r2SCAN+SOC gives I1 Na1 Ni1 O6 (P312) (remark: The holes are so heavy that they may hop rather than move in bands, which the calculation assumes) a undoped Seebeck coefficient with scattering by density of states (900 K) of -291 μV/K. r2SCAN+SOC predicts that In2 Te5 (C2/m) (remark: The undoped crystal's own electrons and holes change the coefficient by 10 μV/K or more up to 10¹⁹ per cm³ at 900 K, and the second set's often at heavier doping and lower temperature too. Those values hang on the gap, and on giving electrons and holes the same relaxation time. r2SCAN usually makes a gap too narrow. HSE06 gives these bands a gap of 1.07 eV) has a undoped Seebeck coefficient with scattering by density of states (600 K) of -589 μV/K and a undoped Seebeck coefficient with scattering by density of states (900 K) of -413 μV/K. r2SCAN+SOC predicts that Al8 C3 N4 (R$\bar{3}$m) (remark: The undoped crystal's own electrons and holes change the coefficient by 10 μV/K or more up to 10²¹ per cm³ at 300 K, up to 10²¹ at 600 K and up to 10²¹ at 900 K, and the second set's often at heavier doping and lower temperature too. Those values, of which some even have their sign reversed, hang on the overlap, and on giving electrons and holes the same relaxation time. r2SCAN can close a real gap. HSE06 gives these bands no gap) has a undoped Seebeck coefficient with scattering by density of states (300 K) of 0 μV/K, a undoped Seebeck coefficient with scattering by density of states (600 K) of -12 μV/K and a undoped Seebeck coefficient with scattering by density of states (900 K) of -34 μV/K. r2SCAN+SOC gives S3 Te1 Zr2 (C2/m) (remark: The undoped crystal's own electrons and holes change the coefficient by 10 μV/K or more up to 10¹⁹ per cm³ at 300 K, up to 10²⁰ at 600 K and up to 10²⁰ at 900 K, and the second set's often at heavier doping and lower temperature too. Those values hang on the gap, and on giving electrons and holes the same relaxation time. r2SCAN usually makes a gap too narrow. HSE06 gives these bands a gap of 0.39 eV) a undoped Seebeck coefficient with scattering by density of states (300 K) of 223 μV/K, a undoped Seebeck coefficient with scattering by density of states (600 K) of 166 μV/K and a undoped Seebeck coefficient with scattering by density of states (900 K) of 136 μV/K. HSE06+SOC gives Ba1 N4 Zn1 Zr2 (Cmcm) a undoped Seebeck coefficient with scattering by density of states (900 K) of -832 μV/K. r2SCAN+SOC predicts that Ag1 Ba1 S3 Sc1 (P2$_1$/m) (remark: The undoped crystal's own electrons and holes change the coefficient by 10 μV/K or more up to 10¹⁸ per cm³ at 900 K, and the second set's often at heavier doping and lower temperature too. Those values hang on the gap, and on giving electrons and holes the same relaxation time. r2SCAN usually makes a gap too narrow. HSE06 gives these bands a gap of 1.66 eV) has a undoped Seebeck coefficient with scattering by density of states (600 K) of -589 μV/K and a undoped Seebeck coefficient with scattering by density of states (900 K) of -442 μV/K. r2SCAN+SOC gives HPC-Bi$_2$O$_3$ a undoped Seebeck coefficient with scattering by density of states (900 K) of -946 μV/K. HSE06 hybrid DFT gives HoD3-type TmH$_3$ a undoped Seebeck coefficient with scattering by density of states (300 K) of 66 μV/K, a undoped Seebeck coefficient with scattering by density of states (600 K) of 51 μV/K and a undoped Seebeck coefficient with scattering by density of states (900 K) of 44 μV/K. HSE06+SOC gives As2 S2 Se1 (P2$_1$/c) a undoped Seebeck coefficient with scattering by density of states (900 K) of -898 μV/K. r2SCAN+SOC gives alpha-NaSbS$_2$ a undoped Seebeck coefficient with scattering by density of states (600 K) of 765 μV/K and a undoped Seebeck coefficient with scattering by density of states (900 K) of 475 μV/K. r2SCAN+SOC gives Bi1 Ga1 O2 S1 (P4mm) a undoped Seebeck coefficient with scattering by density of states (900 K) of -952 μV/K. HSE06+SOC predicts that Mo2 Te6 W1 (P3m1) has a undoped Seebeck coefficient with scattering by density of states (600 K) of 671 μV/K and a undoped Seebeck coefficient with scattering by density of states (900 K) of 451 μV/K. HSE06+SOC gives Bi1 N1 Sr4 Te1 (I4mm) a undoped Seebeck coefficient with scattering by density of states (600 K) of -319 μV/K and a undoped Seebeck coefficient with scattering by density of states (900 K) of -264 μV/K. r2SCAN+SOC gives Al1 Sb1 Te1 Zn1 (R3m) a undoped Seebeck coefficient with scattering by density of states (900 K) of -597 μV/K. HSE06+SOC gives Ge1 In4 S3 (I4/mmm) a undoped Seebeck coefficient with scattering by density of states (300 K) of 7 μV/K, a undoped Seebeck coefficient with scattering by density of states (600 K) of 11 μV/K and a undoped Seebeck coefficient with scattering by density of states (900 K) of 13 μV/K. r2SCAN+SOC predicts that CoIn3 (P42/mnm) (remark: The undoped crystal's own electrons and holes change the coefficient by 10 μV/K or more up to 10²¹ per cm³ at 300 K, up to 10²¹ at 600 K and up to 10²¹ at 900 K, and the second set's often at heavier doping and lower temperature too. Those values, of which some even have their sign reversed, hang on the overlap, and on giving electrons and holes the same relaxation time) has a undoped Seebeck coefficient with scattering by density of states (300 K) of -19 μV/K, a undoped Seebeck coefficient with scattering by density of states (600 K) of -29 μV/K and a undoped Seebeck coefficient with scattering by density of states (900 K) of -35 μV/K.